| formula | space group | case | method | remark | result | lab value |
|---|---|---|---|---|---|---|
| alpha-SnSe | Pnma | - | evGW@r²SCAN | - | calculated energy gap 1.10 eV | band gap = 0.9 eV (Pnma, indirect) |
| Al2GaLuSe6 | R3m | - | DFT-PBEsol | - | electron effective mass m* 0.16 m_0 | - |
| MoW3Se2Te6 | P3m1 | - | DFT-PBEsol | - | calculated energy gap 0.37 eV | - |
| Sn2Cu2Pt | P-6m2 | - | DFT-PBEsol | - | lowest ω_opt(Γ) (< 0 if imaginary) 30.81 cm^-1 | - |
| NiSe2 (nickel diselenide) | P-3m1 | (0001)-plane biaxial strain: +2.4%, cell clamped out of plane | HSE06+D3(BJ) | without LO-TO splitting | top zone-centre optical mode 287 cm^-1 | - |
| SnNbS2Se2 | P-3m1 | -2.4% equibiaxial strain in (0001) | DFT (r2SCAN) | - | N(E) within ~0.2 eV of E_F 0.330 states/eV per atom | - |
| Ca4As2BrI | R-3m | - | r²SCAN0 | - | calculated energy gap 3.12 eV | - |
| Ta2TiGe2Si4 | C222 | - | DFT-PBEsol | - | N(E) within ~0.2 eV of E_F 0.252 states/eV per atom; Hill-averaged shear modulus G_H 135.3 GPa; modulus of elasticity (Hill average) 321.9 GPa; Poisson's ratio ν_H in the Hill approximation 0.190; longitudinal sound speed in the polycrystalline material 6.481 km s⁻¹; aggregate shear-wave velocity V_S 4.009 km s⁻¹ | - |
| Ga2AlP3 | C222 | - | evGW@r²SCAN | - | calculated direct gap E_g,dir 2.283 eV | - |
| GaTi2HfB | P4/mmm | - | hybrid DFT (HSE06) | - | lowest ω_opt(Γ) (< 0 if imaginary) 106.0 cm^-1 | - |
| NbZnLaCaO6 | P1 | - | DFT-PBEsol | - | bulk elastic modulus 152 GPa | - |
| CuSc3O6 | P-1 | +3% equibiaxial strain in (010) | DFT-PBEsol | - | lowest ω_opt(Γ) (< 0 if imaginary) 148.8 cm^-1 | - |
| GaCd2AgTe4 | I-42m | - | hybrid DFT (HSE06) | - | cell volume per atom 33.1 Å^3/atom | - |
| AuH4WNS4 | I-4 | with the lattice vectors of AgH4WNS4 | MACE-MPA-0+D3(BJ) (machine-learned potential) | - | lowest ω_opt(Γ) (< 0 if imaginary) -139.0 cm^-1 | - |
| Rb4Au4SeS3 | Imm2 | - | hybrid DFT (HSE06) | doubtful: it includes the strain energy of another functional's geometry | RbAuS–RbAuSe mixing energy (Cmcm endmembers as reference) 1.305 meV atom⁻¹ | - |
| SnSi7C2Ge6 | Imm2 | - | MACE-MPA-0 (machine-learned potential) | - | Hill-averaged shear modulus G_H 27.45 GPa; modulus of elasticity (Hill average) 72.69 GPa; Poisson's ratio ν_H in the Hill approximation 0.324; empirical Vickers hardness estimate 4.145 GPa; longitudinal sound speed in the polycrystalline material 5.028 km s⁻¹; aggregate shear-wave velocity V_S 2.565 km s⁻¹ | - |